Relaxed structures from a DFT study of an As dangling bond (backed by two Ga and one As) near the interface of Al2O3 on As-terminated GaAs(001)

They can include metastable forms and reference structures, such as a clean host or a free molecule. Learned potentials proposed many of the starting structures, and made any amorphous part.

A reaction's end (Al56As56Ga48H5O78, charge +1), relaxed in r2SCAN:
243
Lattice="11.3358 0 0 0 11.3358 0 -0.0883 -0.3394 31.3893" pbc="T T T"
H 8.445 2.589 0.054
As 3.672 3.518 0.28
As 10.328 4.291 0.264
As 0.943 6.358 0.326
As 7.509 7.374 0.321
As 0.862 0.407 0.391
As 6.641 0.536 0.463
As 10.295 10.058 0.593
As 4.858 10.182 0.712
H 0.147 5.198 1.195
Ga 5.496 2.482 1.626
Ga 8.47 5.513 1.639
Ga 0.013 2.488 1.751
Ga 2.785 5.211 1.753
Ga 11.291 8.107 1.831
Ga 5.861 8.254 1.884
Ga 2.789 11.019 1.885
Ga 8.418 11.06 1.994
As 7.054 3.93 2.968
As 4.232 6.78 3.053
As 9.884 1.195 3.244
As 1.452 9.479 3.228
As 4.167 1.168 3.264
As 1.395 3.865 3.268
As 9.845 6.766 3.257
As 7.143 9.588 3.443
Ga 5.652 5.336 4.48
Ga 8.427 2.616 4.593
Ga 11.288 5.313 4.635
Ga 2.868 8.097 4.642
Ga -0.002 11.001 4.586
Ga 2.804 2.52 4.734
Ga 5.613 11.055 4.664
Ga 8.513 8.144 4.789
As 7.061 1.146 6.024
As 4.266 3.976 6.022
As 1.411 6.715 6.032
As 7.019 6.698 6.043
As 4.221 9.584 6.045
As 1.379 1.057 6.063
As 9.859 3.941 6.06
As 9.953 9.615 6.073
Ga 5.65 2.542 7.457
Ga 11.284 2.485 7.461
Ga 2.827 5.336 7.481
Ga 8.449 5.332 7.495
Ga 0.019 8.163 7.46
Ga 5.636 8.167 7.46
Ga 2.803 10.985 7.488
Ga 8.484 11.037 7.45
As 4.238 1.102 8.853
As 9.885 1.087 8.897
As 1.388 3.899 8.86
As 7.049 3.918 8.906
As 4.225 6.771 8.891
As 9.898 6.766 8.853
As 1.402 9.559 8.896
As 7.07 9.592 8.85
Ga 2.812 2.494 10.294
Ga 8.465 2.501 10.32
Ga 11.294 5.324 10.274
Ga 5.647 5.361 10.306
Ga 2.81 8.164 10.333
Ga 8.482 8.17 10.285
Ga 5.666 11.03 10.278
Ga 11.297 10.963 10.296
As 1.393 1.043 11.671
As 7.083 1.074 11.741
As 4.228 3.948 11.694
As 9.846 3.959 11.709
As 1.379 6.711 11.707
As 7.086 6.752 11.724
As 4.242 9.621 11.684
As 9.866 9.567 11.728
Ga 11.253 2.456 13.008
Ga 5.684 2.571 13.098
Ga 11.256 8.088 13.108
Ga 5.681 8.227 13.075
Ga 2.833 11.013 13.137
Ga 2.797 5.315 13.157
Ga 8.447 5.341 13.239
Ga 8.486 10.983 13.207
As 1.357 3.772 14.429
As 1.378 9.497 14.448
As 9.949 1.095 14.53
As 4.258 1.196 14.477
As 4.285 6.817 14.487
As 7.033 9.547 14.61
As 7.033 3.895 14.672
As 9.904 6.734 14.664
Ga 11.224 5.037 15.899
Ga 2.824 8.18 15.911
Ga 0.109 10.978 15.894
Ga 5.657 11.138 15.898
Ga 2.795 2.498 15.985
Ga 5.482 5.314 16.012
Ga 8.53 2.432 16.071
Ga 8.533 8.229 16.118
As 1.914 6.067 17.003
As 3.699 10.199 17.141
As 9.575 10.151 17.137
As 1.848 0.613 17.388
As 3.698 4.347 17.43
As 7.035 1.027 17.537
As 10.127 3.583 17.49
As 7.045 6.688 17.489
H 5.936 2.112 17.71
H 1.424 6.296 18.421
Al 8.694 5.202 18.567
Al 10.041 9.835 19.402
Al 4.244 10.247 19.487
O 9.734 6.106 19.667
Al 6.396 7.383 19.712
O 10.904 8.322 19.952
O 5.07 8.722 20.013
O 5.312 0.271 20.087
O 8.184 4.326 20.134
O 8.412 10.122 20.117
O 2.243 7.492 20.223
O 2.579 10.304 20.171
Al 7.269 0.115 20.272
O 2.731 1.977 20.262
Al 1.483 0.559 20.398
O 5.477 3.23 20.407
O 5.132 6.244 20.444
Al 1.196 9.067 20.385
O 0.063 10.645 20.408
O 8.26 1.587 20.554
Al 4.446 1.776 20.569
O 0.263 1.95 20.598
O 0.354 4.622 20.599
Al 3.948 7.54 20.701
Al 7.245 3.054 20.794
O 2.84 4.677 20.79
Al 1.545 5.907 20.75
O 7.743 7.734 20.786
Al 1.534 3.26 20.914
Al 9.886 4.746 20.894
Al 9.591 7.412 20.896
Al 4.592 4.681 21.111
Al 9.988 1.645 21.273
Al 7.872 9.228 21.851
O 9.7 3.258 22.05
O 9.736 6.045 22.144
O 9.605 8.888 22.145
O 7.199 10.91 22.112
O 1.072 9.051 22.164
O 1.777 0.604 22.278
O 4.413 1.673 22.344
O 3.772 7.7 22.439
Al 10.935 10.104 22.376
O 10.15 0.389 22.496
O 1.322 6.365 22.477
O 7.01 2.889 22.576
O 4.843 4.502 22.832
O 1.479 3.435 22.868
Al 3.405 0.379 23.02
Al 2.075 7.901 23.007
O 4.118 10.219 23
O 6.682 8.515 23.17
Al 4.939 8.791 23.272
Al 5.455 2.594 23.439
Al 8.571 3.05 23.393
Al 1.349 1.792 23.548
Al 7.503 0.217 23.743
Al 1.31 5.052 23.658
Al 9.527 5.934 23.86
O 8.638 1.541 24.22
O 11.186 10.294 24.194
O 8.489 4.504 24.339
O 6.02 0.928 24.394
Al 10.04 0.392 24.506
O 2.748 1.142 24.493
O 2.769 5.595 24.543
O 8.758 7.381 24.46
O -0.031 1.778 24.588
Al 4.609 5.051 24.553
O 11.096 5.373 24.614
O 8.643 10.41 24.567
O 2.052 8.44 24.678
Al 6.739 7.665 24.821
O 4.923 8.23 24.949
O 5.003 3.332 24.95
O 6.277 5.93 25.001
Al 9.123 8.884 25.336
Al 0.776 9.489 25.398
Al 7.486 4.879 25.798
Al 3.485 9.015 25.809
Al 5.643 0.368 26.045
O 4.272 10.6 25.981
Al 2.872 0.537 26.171
Al 2.737 6.059 26.307
O 7.578 8.509 26.267
O 10.727 8.733 26.315
Al -0.014 1.962 26.353
Al 10.818 5.15 26.426
O 1.929 10.33 26.367
O 10.298 0.515 26.507
O 4.133 5.041 26.475
O 8.965 5.583 26.594
Al 4.738 3.397 26.72
O 4.46 1.537 26.844
O 1.694 1.843 26.825
O 10.639 3.475 26.908
O 1.145 5.641 26.912
O 6.993 0.097 27.029
O 6.575 3.85 26.981
O 3.154 7.681 26.971
Al 7.715 8.405 27.995
Al 11.099 8.693 28.139
Al 10.302 0.317 28.28
O 3.717 3.163 28.429
Al 8.821 5.633 28.366
Al 1.779 2.384 28.544
O 7.433 6.725 28.506
O 10.553 5.515 28.564
Al 6.831 3.567 28.741
O 1.018 7.605 28.727
O 9.392 8.623 28.655
O 0.198 10.358 28.661
Al 6.909 0.14 28.765
Al 4.437 1.401 28.751
O 11.127 1.806 28.757
Al 10.572 3.564 28.843
Al 1.051 5.736 28.813
Al 2.96 7.705 28.763
O 8.548 3.971 28.94
O 5.093 -0.242 28.979
O 6.205 1.959 29.029
O 2.649 0.902 29.084
O 1.058 3.909 29.051
O 8.799 0.019 29.164
O 2.878 5.907 29.154
O 7.069 9.507 29.226
O 4.83 7.775 29.28
O 5.673 4.857 29.402
O 2.923 9.422 29.37
Al 1.749 10.752 29.55
Al 3.906 4.491 29.651
Al 6.1 6.574 29.739
Al 4.75 9.539 29.731
Al 8.735 9.739 30.013
H 8.711 1.852 30.916

A reaction's end (Al56As56Ga48H5O78, charge +1), relaxed in r2SCAN:
243
Lattice="11.3358 0 0 0 11.3358 0 -0.0883 -0.3394 31.3893" pbc="T T T"
As 9.615 3.468 0.1
As 3.671 3.5 0.23
As 1.153 6.527 0.278
As 7.616 7.369 0.304
As 0.913 0.399 0.371
H 0.083 5.477 0.523
As 10.364 10.014 0.556
As 4.901 10.129 0.783
As 6.63 0.59 0.986
Ga 8.637 5.312 1.443
Ga 11.19 2.521 1.648
Ga 2.73 5.253 1.689
Ga 5.41 2.716 1.765
Ga 0.084 8.065 1.832
Ga 5.961 8.153 1.916
Ga 2.776 11.03 1.905
Ga 8.653 10.901 2.142
As 7.11 3.991 3.016
As 4.275 6.719 3.047
As 1.357 3.839 3.162
As 9.89 6.688 3.152
As 4.174 1.166 3.281
As 9.986 1.16 3.323
As 1.479 9.485 3.265
As 7.186 9.522 3.489
Ga 5.679 5.322 4.527
Ga 8.446 2.574 4.596
Ga 11.317 5.286 4.583
Ga 2.909 8.064 4.627
Ga 2.753 2.534 4.699
Ga 0.045 10.965 4.667
Ga 5.642 11.034 4.687
Ga 8.589 8.03 4.761
As 7.085 1.119 6.04
As 4.256 3.945 6.014
As 9.889 3.923 6.044
As 1.434 6.68 6.012
As 4.247 9.553 6.047
As 1.415 1.052 6.097
As 7.057 6.673 6.069
As 9.974 9.544 6.08
Ga 8.509 10.988 7.449
Ga 5.651 2.518 7.452
Ga 11.299 2.474 7.468
Ga 2.839 5.312 7.479
Ga 8.483 5.295 7.501
Ga 0.051 8.116 7.464
Ga 5.672 8.149 7.468
Ga 2.839 10.965 7.5
As 4.263 1.079 8.87
As 9.902 1.058 8.892
As 1.403 3.883 8.871
As 7.063 3.889 8.902
As 4.245 6.747 8.886
As 9.924 6.733 8.864
As 1.424 9.533 8.894
As 7.091 9.57 8.868
Ga 2.827 2.474 10.3
Ga 8.477 2.471 10.316
Ga -0.023 5.3 10.288
Ga 5.664 5.338 10.303
Ga 2.83 8.14 10.332
Ga 8.506 8.142 10.291
Ga -0.019 10.938 10.293
Ga 5.688 11.009 10.292
As 1.406 1.021 11.675
As 4.243 3.929 11.698
As 9.856 3.933 11.711
As 1.397 6.693 11.713
As 7.1 6.728 11.728
As 9.883 9.547 11.732
As 4.256 9.599 11.689
As 7.1 1.055 11.752
Ga 11.263 2.434 13.009
Ga 5.698 2.553 13.102
Ga 11.271 8.069 13.111
Ga 5.694 8.204 13.077
Ga 2.845 10.991 13.14
Ga 2.81 5.296 13.16
Ga 8.46 5.316 13.242
Ga 8.502 10.964 13.212
As 1.365 3.755 14.432
As 9.959 1.08 14.537
As 4.268 1.177 14.48
As 4.293 6.799 14.492
As 1.387 9.48 14.455
As 7.042 9.53 14.611
As 7.042 3.876 14.681
As 9.915 6.715 14.667
Ga 11.233 5.019 15.905
Ga 2.831 8.161 15.915
Ga 0.116 10.963 15.896
Ga 5.662 11.117 15.902
Ga 2.803 2.481 15.984
Ga 5.489 5.297 16.014
Ga 8.541 2.418 16.08
Ga 8.54 8.212 16.115
As 1.925 6.044 17.012
As 9.576 10.139 17.131
As 3.697 10.186 17.143
As 1.851 0.602 17.39
As 3.709 4.326 17.434
As 7.038 1.01 17.544
As 10.126 3.579 17.504
As 7.04 6.684 17.488
H 5.941 2.095 17.722
H 1.435 6.264 18.433
Al 8.69 5.208 18.568
Al 10.032 9.841 19.397
Al 4.231 10.26 19.485
O 9.728 6.114 19.669
Al 6.386 7.393 19.703
O 10.894 8.331 19.953
O 5.063 8.737 20.015
O 5.29 0.288 20.084
O 8.173 4.341 20.138
O 8.404 10.138 20.112
Al 7.256 0.133 20.242
O 2.231 7.504 20.219
O 2.57 10.314 20.18
O 2.712 1.988 20.264
Al 1.469 0.568 20.403
O 5.462 3.244 20.414
O 5.117 6.259 20.44
Al 1.185 9.076 20.384
O 0.051 10.654 20.41
O 8.243 1.604 20.557
Al 4.427 1.79 20.566
O 0.247 1.957 20.607
O 0.342 4.63 20.606
Al 1.532 5.918 20.744
Al 3.935 7.557 20.695
Al 7.231 3.071 20.798
O 2.826 4.686 20.789
O 7.733 7.746 20.774
Al 1.518 3.269 20.918
Al 9.874 4.757 20.9
Al 9.579 7.421 20.894
Al 4.576 4.698 21.105
Al 9.969 1.659 21.275
Al 7.858 9.246 21.83
O 9.684 3.271 22.057
O 9.727 6.058 22.148
O 9.587 8.899 22.139
O 7.175 10.924 22.094
O 1.056 9.061 22.164
O 1.762 0.614 22.287
O 4.389 1.698 22.344
O 3.758 7.726 22.432
Al 10.916 10.112 22.366
O 10.125 0.396 22.492
O 1.318 6.375 22.473
O 6.994 2.923 22.581
O 4.826 4.528 22.833
O 1.468 3.442 22.871
Al 3.389 0.403 23.032
Al 2.061 7.914 23.004
O 4.106 10.245 23.044
O 6.671 8.53 23.151
Al 4.931 8.81 23.26
Al 5.422 2.653 23.416
Al 8.555 3.073 23.402
Al 1.327 1.803 23.553
Al 7.474 0.233 23.721
Al 1.305 5.064 23.656
Al 9.532 5.95 23.867
O 8.608 1.554 24.214
O 11.144 10.29 24.19
O 5.99 0.937 24.38
O 8.503 4.52 24.362
Al 10.009 0.398 24.485
O 2.722 1.155 24.51
O 8.749 7.399 24.45
O -0.064 1.775 24.58
Al 4.596 5.087 24.564
O 11.101 5.377 24.61
O 2.74 5.61 24.564
O 8.608 10.43 24.562
O 2.036 8.468 24.672
Al 6.739 7.679 24.799
O 4.961 3.347 24.941
O 4.92 8.247 24.937
O 6.295 5.946 24.995
Al 9.112 8.904 25.321
Al 0.748 9.5 25.395
Al 7.517 4.923 25.822
Al 3.47 9.003 25.788
Al 5.567 0.373 25.996
O 4.212 10.598 26.032
Al 2.801 0.552 26.194
O 7.559 8.536 26.249
Al 11.259 1.989 26.339
Al 2.709 6.048 26.349
O 10.701 8.748 26.313
O 4.159 5.099 26.449
Al 10.829 5.109 26.418
O 1.861 10.359 26.381
O 10.255 0.527 26.526
O 9.02 5.64 26.607
Al 4.749 3.452 26.705
O 4.441 1.539 26.849
O 1.631 1.855 26.843
O 10.611 3.475 26.934
O 6.859 0.009 27.027
O 6.573 3.875 26.96
O 1.113 5.632 26.963
O 3.149 7.692 26.958
Al 7.673 8.435 27.973
Al 11.088 8.7 28.127
Al 10.316 0.305 28.293
O 3.864 3.265 28.377
Al 8.854 5.683 28.38
O 7.433 6.757 28.48
Al 1.544 2.31 28.589
O 9.355 8.652 28.634
Al 7.021 0.241 28.7
Al 4.393 1.567 28.713
Al 6.828 3.61 28.73
O 1.033 7.646 28.698
Al 2.951 7.708 28.744
O 0.21 10.354 28.672
O 11.111 1.785 28.805
O 10.541 5.53 28.758
O 8.502 4.038 28.88
Al 1.034 5.743 28.905
O 2.65 0.936 29.039
O 6.262 1.956 28.982
O 2.896 5.907 29.066
O 8.787 -0.02 29.151
Al 10.489 3.583 29.159
O 1.04 3.892 29.159
O 6.977 9.55 29.226
O 4.853 7.71 29.303
O 3.04 9.446 29.335
O 5.101 -0.085 29.36
O 5.705 4.873 29.439
Al 1.794 10.734 29.544
Al 3.928 4.538 29.634
Al 6.167 6.559 29.767
Al 4.857 9.415 29.794
Al 8.73 9.676 30.035
H 5.174 0.173 30.314
H 7.046 0.345 30.93

A reaction's end (Al56As56Ga48H5O78, charge +1), relaxed in r2SCAN:
243
Lattice="11.3358 0 0 0 11.3358 0 -0.0883 -0.3394 31.3893" pbc="T T T"
H 8.453 2.594 0.066
As 3.672 3.517 0.278
As 10.33 4.292 0.262
As 0.942 6.357 0.323
As 7.51 7.373 0.319
As 0.862 0.405 0.388
As 6.641 0.535 0.461
As 10.295 10.056 0.591
As 4.858 10.181 0.71
H 0.153 5.194 1.194
Ga 5.496 2.48 1.624
Ga 8.472 5.512 1.636
Ga 0.013 2.486 1.748
Ga 2.785 5.21 1.751
Ga 11.291 8.105 1.829
Ga 5.862 8.252 1.881
Ga 2.789 11.018 1.883
Ga 8.418 11.059 1.992
As 7.054 3.929 2.966
As 4.232 6.779 3.051
As 9.884 1.194 3.241
As 1.452 9.478 3.225
As 4.167 1.167 3.262
As 1.395 3.863 3.266
As 9.845 6.765 3.256
As 7.143 9.587 3.441
Ga 5.652 5.334 4.478
Ga 8.427 2.615 4.59
Ga 11.288 5.311 4.633
Ga 2.867 8.096 4.641
Ga -0.002 11 4.584
Ga 2.804 2.518 4.733
Ga 5.613 11.054 4.662
Ga 8.513 8.143 4.787
As 7.061 1.145 6.022
As 4.266 3.975 6.02
As 1.41 6.713 6.03
As 7.018 6.697 6.041
As 4.221 9.582 6.043
As 1.379 1.056 6.061
As 9.858 3.94 6.059
As 9.953 9.613 6.07
Ga 8.484 11.036 7.448
Ga 5.65 2.541 7.455
Ga 11.284 2.483 7.459
Ga 2.827 5.335 7.479
Ga 8.449 5.331 7.493
Ga 0.018 8.162 7.458
Ga 5.636 8.166 7.458
Ga 2.803 10.983 7.486
As 7.07 9.591 8.848
As 4.238 1.101 8.851
As 9.885 1.086 8.895
As 1.388 3.898 8.858
As 7.049 3.917 8.904
As 4.225 6.77 8.889
As 9.897 6.765 8.851
As 1.401 9.558 8.894
Ga 2.812 2.493 10.293
Ga 8.465 2.5 10.318
Ga 11.294 5.323 10.272
Ga 5.646 5.36 10.304
Ga 2.809 8.163 10.332
Ga 8.482 8.169 10.284
Ga 5.666 11.029 10.276
Ga 11.297 10.962 10.294
As 1.393 1.042 11.669
As 7.083 1.073 11.74
As 4.228 3.947 11.692
As 9.846 3.958 11.707
As 1.379 6.71 11.705
As 7.085 6.751 11.722
As 4.242 9.62 11.682
As 9.866 9.566 11.726
Ga 11.253 2.454 13.006
Ga 5.684 2.57 13.096
Ga 11.256 8.087 13.106
Ga 5.681 8.226 13.073
Ga 2.833 11.012 13.135
Ga 2.797 5.313 13.155
Ga 8.447 5.34 13.237
Ga 8.486 10.982 13.205
As 1.356 3.771 14.427
As 1.378 9.496 14.446
As 9.948 1.093 14.528
As 4.258 1.194 14.475
As 4.285 6.816 14.485
As 7.033 9.545 14.609
As 7.033 3.893 14.67
As 9.904 6.733 14.662
Ga 11.224 5.036 15.898
Ga 2.824 8.179 15.909
Ga 0.108 10.977 15.892
Ga 5.657 11.137 15.897
Ga 2.795 2.497 15.983
Ga 5.482 5.314 16.01
Ga 8.53 2.431 16.07
Ga 8.533 8.228 16.117
As 1.914 6.065 17.001
As 3.699 10.198 17.14
As 9.575 10.15 17.136
As 1.848 0.611 17.386
As 3.698 4.346 17.428
As 7.034 1.026 17.535
As 10.127 3.582 17.488
As 7.045 6.686 17.488
H 5.936 2.111 17.708
H 1.426 6.295 18.419
Al 8.694 5.201 18.566
Al 10.041 9.833 19.401
Al 4.244 10.246 19.485
O 9.734 6.105 19.665
Al 6.396 7.382 19.71
O 10.904 8.32 19.95
O 5.07 8.72 20.012
O 5.312 0.269 20.085
O 8.184 4.325 20.132
O 8.412 10.12 20.115
O 2.243 7.49 20.222
O 2.579 10.303 20.169
Al 7.269 0.113 20.271
O 2.732 1.975 20.261
Al 1.483 0.557 20.397
O 5.477 3.228 20.406
O 5.132 6.242 20.442
Al 1.196 9.065 20.383
O 0.063 10.643 20.406
O 8.26 1.585 20.552
Al 4.446 1.774 20.567
O 0.263 1.948 20.596
O 0.355 4.62 20.598
Al 1.545 5.905 20.75
Al 3.948 7.538 20.699
Al 7.245 3.052 20.792
O 2.84 4.675 20.788
O 7.743 7.733 20.784
Al 1.534 3.258 20.913
Al 9.886 4.744 20.893
Al 9.592 7.41 20.894
Al 4.592 4.68 21.109
Al 9.988 1.643 21.271
Al 7.872 9.226 21.85
O 9.7 3.257 22.048
O 9.736 6.044 22.143
O 9.605 8.886 22.143
O 7.199 10.908 22.111
O 1.072 9.049 22.163
O 1.777 0.602 22.276
O 4.414 1.671 22.342
O 3.772 7.698 22.437
Al 10.935 10.103 22.374
O 10.15 0.388 22.494
O 1.321 6.363 22.476
O 7.01 2.887 22.574
O 4.844 4.501 22.831
O 1.479 3.433 22.866
Al 3.405 0.377 23.018
Al 2.075 7.9 23.005
O 4.118 10.218 22.999
O 6.682 8.513 23.168
Al 4.939 8.789 23.271
Al 5.456 2.591 23.438
Al 8.571 3.048 23.392
Al 1.349 1.79 23.546
Al 7.504 0.215 23.741
Al 1.31 5.05 23.657
Al 9.527 5.932 23.858
O 8.638 1.54 24.218
O 11.186 10.292 24.193
O 8.489 4.503 24.337
O 6.021 0.926 24.392
Al 10.04 0.39 24.505
O 2.748 1.14 24.491
O 2.769 5.593 24.541
O 8.759 7.38 24.458
O -0.031 1.777 24.587
Al 4.61 5.049 24.551
O 11.096 5.371 24.612
O 8.643 10.409 24.565
O 2.052 8.438 24.677
Al 6.739 7.663 24.819
O 5.004 3.331 24.948
O 4.923 8.228 24.948
O 6.278 5.928 24.999
Al 9.123 8.883 25.334
Al 0.776 9.486 25.397
Al 7.486 4.877 25.796
Al 3.485 9.013 25.808
Al 5.643 0.366 26.043
O 4.273 10.598 25.979
Al 2.873 0.535 26.169
Al 2.738 6.057 26.305
O 7.578 8.508 26.265
O 10.727 8.731 26.313
Al -0.014 1.961 26.352
Al 10.818 5.148 26.424
O 1.929 10.328 26.365
O 10.298 0.513 26.506
O 4.133 5.039 26.473
O 8.965 5.581 26.592
Al 4.738 3.395 26.718
O 4.461 1.535 26.842
O 1.695 1.841 26.823
O 10.639 3.474 26.905
O 1.145 5.639 26.91
O 6.993 0.095 27.027
O 6.575 3.848 26.979
O 3.154 7.68 26.969
Al 7.715 8.403 27.993
Al 11.098 8.691 28.137
Al 10.302 0.316 28.279
O 3.717 3.161 28.428
Al 8.821 5.631 28.364
Al 1.779 2.383 28.542
O 7.433 6.723 28.504
O 10.553 5.513 28.562
Al 4.437 1.399 28.749
Al 6.831 3.565 28.739
O 1.018 7.603 28.725
O 9.392 8.621 28.654
O 0.197 10.356 28.659
Al 6.909 0.137 28.763
O 11.127 1.804 28.755
Al 10.572 3.562 28.841
Al 1.051 5.734 28.81
Al 2.96 7.704 28.761
O 8.548 3.969 28.938
O 5.093 -0.244 28.977
O 6.206 1.958 29.027
O 1.058 3.908 29.048
O 2.65 0.9 29.082
O 8.799 0.017 29.163
O 2.878 5.906 29.151
O 7.069 9.505 29.224
O 4.83 7.774 29.278
O 5.673 4.855 29.4
O 2.923 9.421 29.368
Al 1.749 10.75 29.548
Al 3.906 4.489 29.649
Al 6.1 6.572 29.737
Al 4.75 9.537 29.729
Al 8.735 9.737 30.011
H 8.694 1.851 30.918

A reaction's end (Al56As56Ga48H5O78, charge +1), relaxed in r2SCAN:
243
Lattice="11.3358 0 0 0 11.3358 0 -0.0883 -0.3394 31.3893" pbc="T T T"
As 9.564 3.426 0.211
As 3.604 3.529 0.281
As 1.147 6.576 0.302
As 0.869 0.449 0.427
As 7.373 7.253 0.352
H 0.068 5.531 0.528
As 10.354 10.067 0.612
As 4.816 10.175 0.772
As 6.542 0.61 0.932
Ga 8.551 5.296 1.505
Ga 2.693 5.28 1.725
Ga 11.155 2.527 1.762
Ga 5.355 2.708 1.77
Ga 0.057 8.081 1.865
Ga 5.812 8.186 1.94
Ga 2.736 11.049 1.945
Ga 8.542 10.961 2.108
As 7.036 3.981 3.056
As 4.191 6.74 3.11
As 1.316 3.875 3.21
As 9.826 6.716 3.156
As 4.12 1.193 3.316
As 1.428 9.509 3.303
As 9.905 1.148 3.364
As 7.115 9.544 3.469
Ga 8.384 2.582 4.633
Ga 5.621 5.342 4.556
Ga 11.246 5.311 4.606
Ga 2.704 2.554 4.735
Ga 2.84 8.082 4.678
Ga 5.588 11.049 4.699
Ga 11.317 10.973 4.7
Ga 8.518 8.063 4.758
As 4.207 3.962 6.045
As 1.364 6.695 6.045
As 1.359 1.066 6.118
As 7.026 1.125 6.068
As 9.834 3.937 6.066
As 7.009 6.694 6.082
As 4.199 9.573 6.072
As 9.91 9.551 6.1
Ga 5.6 2.531 7.477
Ga 11.25 2.49 7.487
Ga 2.785 5.328 7.501
Ga 8.432 5.314 7.517
Ga -0.011 8.13 7.49
Ga 5.625 8.165 7.485
Ga 2.789 10.983 7.518
Ga 8.457 11.001 7.471
As 4.215 1.091 8.89
As 9.857 1.07 8.908
As 1.357 3.894 8.891
As 7.019 3.903 8.917
As 9.873 6.743 8.887
As 4.2 6.762 8.9
As 1.376 9.546 8.907
As 7.046 9.58 8.888
Ga 2.785 2.487 10.317
Ga 8.436 2.485 10.327
Ga 11.27 5.312 10.304
Ga 5.622 5.352 10.314
Ga 2.788 8.155 10.343
Ga 8.461 8.153 10.31
Ga 5.645 11.022 10.307
Ga 11.276 10.952 10.306
As 1.37 1.03 11.687
As 4.207 3.941 11.708
As 9.818 3.942 11.722
As 1.362 6.702 11.723
As 7.06 6.736 11.742
As 4.218 9.608 11.7
As 9.849 9.555 11.743
As 7.064 1.065 11.761
Ga 11.231 2.446 13.016
Ga 5.666 2.566 13.107
Ga 11.241 8.079 13.119
Ga 5.657 8.215 13.087
Ga 2.779 5.307 13.168
Ga 8.427 5.325 13.25
Ga 2.813 11.002 13.15
Ga 8.471 10.973 13.216
As 1.341 3.761 14.435
As 9.933 1.086 14.538
As 4.242 1.187 14.485
As 4.264 6.806 14.504
As 1.362 9.485 14.463
As 7.017 9.535 14.614
As 7.016 3.881 14.685
As 9.892 6.718 14.669
Ga 11.212 5.022 15.907
Ga 2.808 8.17 15.927
Ga 0.092 10.971 15.896
Ga 5.646 11.129 15.898
Ga 2.782 2.49 15.989
Ga 5.467 5.301 16.017
Ga 8.519 2.421 16.078
Ga 8.522 8.215 16.11
As 1.901 6.046 17.02
As 9.55 10.148 17.122
As 3.689 10.195 17.138
As 1.834 0.604 17.391
As 3.688 4.331 17.437
As 7.029 1.012 17.541
As 10.118 3.566 17.498
As 7.042 6.675 17.477
H 5.932 2.098 17.728
H 1.394 6.245 18.441
Al 8.696 5.204 18.556
Al 10.055 9.846 19.375
Al 4.265 10.261 19.471
O 9.753 6.112 19.638
Al 6.414 7.391 19.69
O 10.922 8.332 19.92
O 5.097 8.736 19.991
O 5.318 0.289 20.076
O 8.191 4.349 20.135
O 8.438 10.144 20.11
Al 7.282 0.131 20.248
O 2.747 1.997 20.231
O 2.271 7.507 20.188
O 2.602 10.31 20.151
Al 1.22 9.075 20.346
Al 1.505 0.569 20.359
O 5.492 3.255 20.415
O 5.153 6.257 20.432
O 0.084 10.65 20.379
Al 4.459 1.799 20.548
O 8.258 1.611 20.554
O 0.279 1.958 20.598
O 0.371 4.633 20.585
Al 1.568 5.92 20.705
Al 3.971 7.556 20.672
Al 7.256 3.08 20.805
O 2.862 4.689 20.766
O 7.762 7.751 20.754
Al 1.554 3.274 20.89
Al 9.901 4.758 20.876
Al 9.607 7.423 20.86
Al 4.606 4.705 21.116
Al 9.993 1.665 21.259
Al 7.894 9.239 21.827
O 9.71 3.278 22.045
O 9.738 6.065 22.116
O 9.624 8.883 22.121
O 1.091 9.054 22.124
O 7.202 10.912 22.092
O 1.828 0.597 22.234
O 4.427 1.696 22.325
Al 10.95 10.106 22.317
O 10.131 0.375 22.444
O 1.369 6.375 22.437
O 3.802 7.712 22.412
O 7.021 2.939 22.591
O 1.523 3.445 22.84
O 4.847 4.538 22.846
Al 3.449 0.372 22.992
Al 2.104 7.916 22.963
O 4.186 10.225 22.985
O 6.723 8.505 23.16
Al 4.983 8.782 23.246
Al 5.451 2.634 23.424
Al 8.59 3.081 23.403
Al 1.406 1.79 23.489
Al 1.343 5.069 23.619
Al 7.51 0.229 23.714
Al 9.544 5.966 23.829
O 11.199 10.3 24.128
O 8.652 1.547 24.185
Al 10.057 0.391 24.425
O 6.024 0.935 24.368
O 8.537 4.532 24.369
O 2.772 1.117 24.47
O 0.006 1.731 24.479
O 11.131 5.433 24.542
O 8.757 7.389 24.474
O 8.648 10.418 24.545
Al 4.607 5.063 24.586
O 2.751 5.603 24.577
O 2.097 8.485 24.625
Al 6.777 7.655 24.821
O 4.944 3.319 24.94
O 4.965 8.218 24.928
O 6.315 5.925 25.041
Al 9.137 8.905 25.326
Al 0.805 9.518 25.325
Al 7.549 4.897 25.848
Al 3.517 8.971 25.767
Al 5.615 0.348 25.989
O 4.253 10.571 25.971
Al 2.852 0.519 26.156
Al 0.019 1.984 26.223
O 10.761 8.763 26.241
Al 10.845 5.078 26.311
O 7.618 8.509 26.317
Al 2.697 6.017 26.367
O 1.885 10.342 26.376
O 10.33 0.545 26.459
O 4.126 5.033 26.482
Al 4.722 3.381 26.709
O 10.656 3.448 26.678
O 9.061 5.608 26.666
O 4.465 1.499 26.842
O 1.696 1.835 26.802
O 3.148 7.674 26.939
O 6.979 0.064 26.965
O 6.56 3.844 26.952
O 1.079 5.625 26.972
Al 7.837 8.29 28.026
Al 11.184 8.744 28.023
Al 10.321 0.432 28.216
O 3.71 3.138 28.401
Al 8.89 5.541 28.446
Al 1.713 2.372 28.528
Al 6.949 0.367 28.644
O 7.473 6.662 28.552
O 9.503 8.622 28.586
Al 4.408 1.385 28.742
Al 6.764 3.63 28.731
O 1.029 7.637 28.659
Al 2.935 7.722 28.727
O 0.141 10.41 28.673
O 11.169 1.862 28.799
O 10.551 5.4 28.938
Al 1.022 5.748 28.901
O 5.224 -0.254 29.04
O 8.768 0.028 29.044
O 6.181 1.993 28.998
O 8.43 3.964 28.965
O 2.646 0.886 29.068
O 2.888 5.921 29.052
O 1.145 3.899 29.234
O 4.836 7.852 29.267
O 5.574 4.868 29.352
O 2.872 9.455 29.362
Al 10.647 3.552 29.475
O 7.311 9.256 29.535
Al 3.821 4.475 29.621
Al 1.692 10.786 29.592
Al 6.04 6.545 29.72
Al 4.626 9.588 29.782
Al 9.069 9.81 29.916
H 7.185 8.603 30.327
H 6.869 0.366 30.863
